Simulation summary

| Compound | Space group | System | Method | Result |
|---|---|---|---|---|
| cubic Ir3Sn7 | Im-3m | (1 0 0) facet, terminated by half a plane of Sn over IrSn4 | DFT (r2SCAN) | surface relaxation Δz of the outer Sn atoms (relative to the slab center, outward positive) 0.19 Å |
| monoclinic RuSbS | P2_1/c | (1 0 0) facet, terminated by S over Ru | DFT (r2SCAN) | surface relaxation Δz of the outer S atoms (relative to the slab center, outward positive) -0.15 Å |
| tetragonal Sr5In3 | I4/mcm | (1 1 2) facet, terminated by half a plane of Sr over Sr | DFT (r2SCAN) | surface relaxation Δz of the outer Sr atoms (relative to the slab center, outward positive) -0.32 Å |
| monoclinic Ge2SiO6 | C2/c | (1 0 0) facet, terminated by half a plane of Ge2O2 over 2 O | DFT (r2SCAN) | surface relaxation Δz of the outer O atoms (relative to the slab center, outward positive) -0.17 Å; surface relaxation Δz of the outer Ge atoms (relative to the slab center, outward positive) -0.86 Å |
| MoAl5 | R-3c | (01-12) surface, ending in half a plane of Al over Al and Al | DFT (r2SCAN) | surface relaxation Δz of the outer Al atoms (relative to the slab center, outward positive) -0.14 Å |
| marcasite-type FeSe2 | Pnnm | (100) surface, ending in Se over Fe | DFT (r2SCAN) | surface relaxation Δz of the outer Se atoms (relative to the slab center, outward positive) -0.01 Å |
| zinc-blende SnGe | - | (1 1 0) facet, terminated by SnGe over SnGe | DFT (r2SCAN) | surface relaxation Δz of the outer Sn atoms (relative to the slab center, outward positive) -0.48 Å; surface relaxation Δz of the outer Ge atoms (relative to the slab center, outward positive) 0.35 Å |
| rhombohedral gallium trifluoride | - | (11-20) facet, terminated by 2 F over F | DFT (r2SCAN) | surface relaxation Δz of the outer F atoms (relative to the slab center, outward positive) 0.37 Å |
| tetragonal YPt2B2C (yttrium platinum borocarbide) | I4/mmm | (1 1 2) facet, terminated by B over YPt2C | DFT (r2SCAN) | surface relaxation Δz of the outer B atoms (relative to the slab center, outward positive) -0.20 Å |
| orthorhombic Ca3MgTe4 | Cmmm | (2 0 1) facet, terminated by Te over Ca3MgTe2 | r2SCAN+rVV10 | surface relaxation Δz of the outer Te atoms (relative to the slab center, outward positive) -0.01 Å |
| triclinic C12H8Cl2CoN4S2 | P-1 | (1 1 0) facet, terminated by half a plane of H over H | r2SCAN+rVV10 | surface relaxation Δz of the outer H atoms (relative to the slab center, outward positive) 0.02 Å |
| half-Heusler NbRuSb | F-43m | (110) surface, ending in NbRuSb over NbRuSb | DFT (r2SCAN) | surface relaxation Δz of the outer Nb atoms (relative to the slab center, outward positive) -0.15 Å; surface relaxation Δz of the outer Sb atoms (relative to the slab center, outward positive) 0.20 Å; surface relaxation Δz of the outer Ru atoms (relative to the slab center, outward positive) -0.16 Å |